DFT results

| Formula | Case | Method | Remark | Result |
|---|---|---|---|---|
| near-interface N dangling bond back-bonded to two Si for Si3N4 on polar Al0.25Ga0.75N faces | 2.4 Å into the amorphous Si3N4 from interface 2, the N face, (000-1), of Al0.25Ga0.75N against Si3N4, total charge 0, reaction: N-H + H′2 → N-H′ + HH′ | RPBE | one path at one site in one model; an end point may not be fully relaxed; not checked against measurements | IS energy vs. isolated neutral passivated site + H2(g) 0.78 eV |
| an N dangling bond (backed by two Si) near the interface of nitrided SiO2 on Si(110) | 0.3 Å into the amorphous SiO2 from interface 2, total charge 0, reaction: N-H + H′2 → N-H′ + HH′ | r2SCAN | one path at one site in one model; the same calculation in HSE06 missed its lab check | IS energy vs. isolated neutral passivated site + H2(g) 0.29 eV; transition-state energy relative to the isolated neutral passivated site and gas-phase H2 3.53 eV; energy of the final configuration relative to an isolated uncharged passivated centre and one H2 molecule in vacuum 0.29 eV |
| •N≡Ga3 center near the SiO₂ interface with polar GaN surfaces | 0.9 Å into the GaN from interface 2, the N face, (000-1), of GaN against SiO2, total charge 0, reaction: N-H + H′2 → N-H′ + HH′ | RPBE | one path at one site in one model; not checked against measurements | IS energy vs. isolated neutral passivated site + H2(g) 0.20 eV; transition-state energy relative to the isolated neutral passivated site and gas-phase H2 2.84 eV; energy of the final configuration relative to an isolated uncharged passivated centre and one H2 molecule in vacuum 0.20 eV |